O3≡Si• dangling bond near the SiO2/Si0.75Ge0.25(110) interface, with the Si0.75Ge0.25 pseudomorphically strained to Si, 4.3 Å into the amorphous SiO2 from interface 2, total charge 0, reaction: Si• + H2 → Si-H + H; LC-ωPBE (remark: one path at one site in one model; the products have a lower arrangement; the same calculation in HSE06 missed its lab check); reverse barrier 0.17 eV
Si(111) with one F bonded to every outermost Si atom, etch step (*Si)SiF3 + F2(g) → *SiF + SiF4(g) (F2 breaking the last Si-Si back bond; once the site has reacted with 2 F2), 1.15 nm² cell; RPBE//r²SCAN+rVV10 (remark: r2SCAN+rVV10 missed its lab check on barriers; a higher saddle may lie on the way; a lower path may exist; an adsorbed atom starts beneath the surface; other bonds change too; the etchant has already bound at the start; the saddle covers only part of the step; the saddle may be that of another motion); reverse barrier (from the adsorbed products) 7.24 eV
a Si dangling bond (backed by one Ge, one O and one Si) near the interface of HfO2/SiO2 on Si0.75Ge0.25(001) strained to Si, 0.6 Å into the Si0.75Ge0.25 from interface 1, the upper (001) face of Si0.75Ge0.25 against SiO2, total charge 0, reaction: Si• + HF → Si-F + H; r2SCAN (remark: one path at one site in one model; the released atom ends up bonded, not free; not checked against measurements); reverse barrier 1.86 eV
α-cristobalite SiO2(101) with 4.9 single Si-OH groups per nm², reaction O-Hf(C5H5)(NMe2)2* + H2 → O-HfH(C5H5)(NMe2)* + HNMe2 (co-reactant's ligand exchange; following O-H* + HfCp(NMe2)3 → O-Hf(C5H5)(NMe2)2* + HNMe2; the grafted Hf is bonded to one O of the surface), 1.63 nm² cell; r²SCAN+rVV10 (remark: this method missed its lab check on barriers; a lower path may exist; other bonds change too); reverse barrier (from the adsorbed products) 0.93 eV; overall barrier (largest rise from any state to a later one, desorption included) 1.10 eV
a Si dangling bond (backed by two C and one N) near the interface of nitrided SiO2 on 4H-SiC(11-20), 0.6 Å into the 4H-SiC from interface 2, total charge 0, reaction: Si• + H2 → Si-H + H; RPBE (remark: one path at one site in one model; the end was held apart, and is no minimum; a doubtful saddle; no saddle lies above both ends; the same calculation in HSE06 missed its lab check); reverse barrier 0.00 eV
missing O atom near the interface of amorphous SiO2 with amorphous InGaZnO4, atomistic model 2, 1.2 Å into the amorphous InGaZnO4 from interface 1, total charge +1, reaction: H in the O vacancy → the vacancy + H on a nearby anion; r2SCAN (remark: one path at one site in one model; the products have a lower arrangement; not checked against measurements); reverse barrier 0.60 eV; reaction energy (final less initial state) 0.75 eV
fluorinated (-111)-oriented slab of monoclinic HfO2 with 18.3 × 10¹⁴ fluorine atoms per cm², etch step *HfF5 + *O + HF(g) + HF(g) → *HfF5-F + *O-H + HF(g) (HF splitting its H-F bond over HfF5 and O, with a second HF as the proton's relay), 1.31 nm² cell; ωB97M-V//r²SCAN+rVV10 (remark: not checked against measurements; other bonds change too; the barrier may be largely the molecule's release from another site; the product isn't quite the equation's; the surface is metastable, as it has a lower form); reverse barrier (from an intermediate) 0.54 eV
Si2N• center near the Si3N4/Si(001) interface, 1.6 Å into the amorphous Si3N4 from interface 1, total charge +1, reaction: N-H + H in a bond of the channel → bare N + H2; HISS (remark: one path at one site in one model; the atom ends bonded to another, not bare; not checked against measurements); reverse barrier 1.36 eV; reaction energy (final less initial state) 1.40 eV
Mo(110) with 0.9 F per nm² on its terrace, etch step *MoF2 + *F → MoF3(g) (the Mo is an adatom, and takes F from the terrace), 1.12 nm² cell; r²SCAN+rVV10 (remark: not checked against measurements; a structure isn't fully relaxed); reverse barrier (from the adsorbed products) 0.06 eV
near-interfacial V_O in an amorphous HfO2/InGaZn4O7 bilayer, both layers amorphous, 1.8 Å into the amorphous InGaZn4O7 from interface 1, total charge +1, reaction: H in the O vacancy → the vacancy + H on a nearby anion; HSE06 (remark: one path at one site in one model; more than one step, with one saddle converged; the products have a lower arrangement; not checked against measurements); reverse barrier 0.97 eV
clean Ge(001)-(2×1) under −3.0% biaxial strain, reaction BH3(g) → BH2* + H* (dissociative adsorption) at the two atoms of one dimer (bare Ge and bare Ge), 2.41 nm² cell; r²SCAN+rVV10 (remark: this method missed its lab check on barriers; other bonds change too); reverse barrier 0.15 eV
beta-Si3N4 (0001) surface, 6.0 NH2/nm² + 6.0 NH/nm², reaction N-AlMe2* + NH3 + NH3 → N-AlMe(NH2)* + CH4 + NH3 (co-reactant's ligand exchange; following N-H* + AlMe3 → N-AlMe2* + CH4; the grafted Al is bonded to one N and two NH2 of the surface), 1.50 nm² cell; RPBE//r²SCAN+rVV10 (remark: r2SCAN+rVV10 missed its lab check on barriers; other bonds change too); reverse barrier (from the adsorbed products) 2.06 eV